Computed values

MS0 run on Sn2GeTe4 in No. 2 finished: density of states N(E) averaged over approximately EF ± 0.4 eV = 0.385 states/eV per atom
r²SCAN run on Ti3GeN in Cmcm finished: density of states N(E) averaged over approximately EF ± 0.4 eV = 0.517 states/eV per atom
rVV10 run on PtCu3 in Pm-3m, Na substituting for Pt, 25% Na finished: density of states N(E) averaged over approximately EF ± 0.4 eV = 0.361 states/eV per atom
HSE06 run on PdAu3Ag5Sn3 in P3m1, neutral Ag vacancy (site 3 of 5), 48-atom cell finished: density of states N(E) averaged over approximately EF ± 0.4 eV = 0.294 states/eV per atom
LDA run on Zr4NS in I41md finished: density of states N(E) averaged over approximately EF ± 0.4 eV = 0.539 states/eV per atom
WC run on Ti4NbNi3Ge4 in No. 6, substitutional copper on the nickel site (3-fold site), 1/6 substitution finished: density of states N(E) averaged over approximately EF ± 0.4 eV = 0.690 states/eV per atom
r²SCAN run on RhPt2Bi4 in C2/m, neutral Bi vacancy (5-fold site), 28-atom cell finished: density of states N(E) averaged over approximately EF ± 0.4 eV = 0.489 states/eV per atom
r²SCAN run on Co4InS8 in No. 216, neutral indium-on-sulfur antisite (4-fold site), 26-atom supercell finished: density of states N(E) averaged over approximately EF ± 0.4 eV = 0.345 states/eV per atom
GGA-PBEsol run on Ti2TaNbAl12 in No. 123, substitutional mercury on the aluminum site (next to 8 Al and 4 Nb), with 4.17% mercury finished: density of states N(E) averaged over approximately EF ± 0.4 eV = 0.355 states/eV per atom
vdW-DF2 run on W2Mo4AlGa in Pmmm finished: density of states N(E) averaged over approximately EF ± 0.4 eV = 0.482 states/eV per atom, mixing energy relative to WMo2Al and WMo2Ga in the P42/mmc structure = -0.653 meV per atom
r²SCAN run on TaNbWSi6 in No. 42, neutral silicon vacancy (next to 3 Nb, 5 Si, 1 Ta and 1 W), 27-atom supercell finished: density of states N(E) averaged over approximately EF ± 0.4 eV = 0.362 states/eV per atom
BEEF-vdW run on MgScZr2C in No. 123 finished: density of states N(E) averaged over approximately EF ± 0.4 eV = 0.722 states/eV per atom